First-principles data

Crystal	Symmetry	System	Method	Remark	Result
GeF4	-	sheet	r2SCAN+SOC	-	ionization potential 11.23 eV
GeSc2Se2Te2	No. 44	-	WC	doubtful: the gap is so narrow that the bands may be inverted	electron effective mass 0.39 m_e
CSiO4	No. 173	-	GGA-PBEsol	-	hole mass (harmonic mean over directions) 1.553 m_e
PbSn2Si	No. 115	-	PET-MAD-S 1.6 (machine-learned potential)	without LO-TO splitting	highest zone-center phonon 307 cm-1
ScYSi2O7	No. 15	C2 ordered phase, 33% dissimilar pairs	r²SCAN	doubtful: it includes the strain energy of another functional's geometry	energy relative to the C2 order with 100% unlike pairs 19.93 meV/atom
Cu4Ni2Co	No. 44	+0.75% axial strain in the [010] direction	GGA-PBE	-	density of states within about 0.2 eV of the Fermi level 1.041 states/eV per atom; spin polarisation near the Fermi level -58.94 %; largest spin moment on one atom 1.626 μB; energy relative to the unstrained cell 0.214 meV/atom; uniaxial stress, positive in tension 0.820 GPa
TlI	-	sheet	HSEsol	-	electron affinity 2.39 eV
HgAuLu6	No. 200	-	GGA-PBE	-	density of states within about 0.2 eV of the Fermi level 1.172 states/eV per atom